Computed values

DFT (r2SCAN) run on Nb4SnB2P (P-6m2) finished: real part of the dielectric function at 633 nm = 8.2, Im(ε) at 633 nm = 25
DFT (r2SCAN) run on TiV5Au2 (P-4m2) finished: real part of the dielectric function at 633 nm = -3.1, Im(ε) at 633 nm = 30
DFT (r2SCAN) run on YPt2Si2 (P4/nmm) finished: real part of the dielectric function at 633 nm = -2.2, Im(ε) at 633 nm = 10
DFT (r2SCAN) run on TaVW (Imma) finished: real part of the dielectric function at 633 nm = 13, Im(ε) at 633 nm = 38